DFT results

With transition-state theory on optB88-vdW//r2SCAN+rVV10, we obtain for the reaction MoCl5 → MoCl5* (between the inhibitors) at a full inhibitor layer of butanethiol (bound by BuSH → C4H9S* + ½ H2; 6.1 per nm²), less one molecule per cell, on bare tungsten(110) (1.48 nm² cell, gas at 10 Pa) (remark: not checked against measurements; from a constrained structure, not a true saddle; the adsorbed precursor is ionized, so this holds only at about one per cell; the inhibitors move aside, over an unknown barrier; the reference layer relaxed to a lower form; the top may be a constrained point on the way into the layer; with estimated vibrations) a log10 of the net rate per site in s⁻¹, ignoring competing reactions (250 °C) of 4.1, a log10 of the net rate per site in s⁻¹, ignoring competing reactions (400 °C) of 4.1 and a log10 of the net rate per site in s⁻¹, ignoring competing reactions (550 °C) of 4.0.
With HSE06-D3(BJ)//r2SCAN+rVV10, we obtain for the reaction HfCl4 → HfCl3* + Cl* at a full inhibitor layer of methanethiol (bound by MeSH + OH* → CH3S* + H2O; 3.3 per nm²) on a-HfO2 (6.7 OH/nm²) (1.19 nm² cell) (remark: not checked against measurements; from a constrained structure, not a true saddle; one patch of a glass that a learned potential made; the constraint may raise the top) a transition-state energy (relative to the separated reactants) of -1.02 eV, an activation barrier (from the adsorbed state) of 0.77 eV and a shift of the transition-state energy by the inhibitor (inhibited less uninhibited surface, each at its best site) of 1.35 eV.